MACE-MPA-0 (machine-learned potential) run on hexagonal TiNbN2(11-20) surface in P-6m2, 4.4 Å film finished: surface energy = 2.42 J/m2
DFT-PBEsol run on tetragonal NbRu2Al in P4/mmm finished: density of states within about 0.2 eV of the Fermi level = 0.291 states/eV per atom, mean Fermi velocity = 4.628 10⁵ m/s